DFT results

Q: What does vdW-DF-cx give for AgNaS<sub>4</sub>SnZn (I-4)?
A: The alloy formation enthalpy from the I-42m parent compounds Ag<sub>2</sub>ZnSnS<sub>4</sub> and Na<sub>2</sub>ZnSnS<sub>4</sub> is 2.602 meV/atom.